Computed values

Within RPBE on rescaled PBEsol geometries, O atom adsorption on the (111) surface of Ni (#225) (hcp-hollow O, 3-fold coordinated by terrace Ni in the middle of a terrace 12.0 Å across, non-reconstructed (557) slab with close-packed A-type edges (square microfacets), 7.3 Å of step per O atom) (remark: not checked against measurements) is found to have an energy relative to the most stable terrace site of 0.12 eV.
Within RPBE on rescaled PBEsol geometries, O atom adsorption on the (111) surface of Rh (#225) (unreconstructed stepped (332) surface, 12.3 Å wide terraces, close-packed B steps with triangular microfacets, O adsorbed in hcp hollows at the terrace center every 8.0 Å parallel to the step, each bound to 3 terrace Rh) (remark: not checked against measurements) is found to have an energy relative to the most stable terrace site of 0.05 eV.
Within DFT-PBEsol, adsorbed atomic Se on the (111) surface of Cu (Fm-3m) (unreconstructed, with the B step (close-packed, with a triangular microfacet), on the vicinal (332) surface with terraces 11.7 Å wide, one Se per 7.6 Å of step, with Se in the terrace's middle, in an hcp hollow, bonded to 3 Cu of the terrace) (remark: not checked against measurements) is found to have an energy relative to the most stable terrace site of 0.01 eV.
Within DFT-PBEsol, S atom adsorption on the (111) surface of Pt (#225) (stepped (557) surface, no reconstruction, close-packed A steps separated by 13.6 Å terraces, S adsorbed every 8.3 Å along the step in a threefold hcp site formed by 2 edge and 1 terrace Pt atoms) (remark: not checked against measurements) is found to have an energy relative to the most stable terrace site of -0.15 eV.
Within r2SCAN+rVV10 on rescaled PBEsol geometries, H atom adsorption on the (110) surface of Mo (#229) (unreconstructed vicinal (5 4 1̄) surface, steps along [11̄1], terrace width 11.5 Å, one H per 8.1 Å of step length, H at a step site, bound to 2 step-edge and 1 step-foot Mo atoms) (remark: not checked against measurements) is found to have an energy relative to the most stable terrace site of 0.06 eV.
Within RPBE on rescaled PBEsol geometries, F atom adsorption on the (0001) surface of Ru (#194) (unreconstructed vicinal (011̄9), close-packed A step (square microfacet), alternating A/B steps, avg. terrace width 10.5 Å, F site: hcp (mid-terrace), coordination: 3 Ru (terrace), 1 F/8.1 Å of step) (remark: not checked against measurements) is found to have an energy relative to the most stable terrace site of 0.11 eV.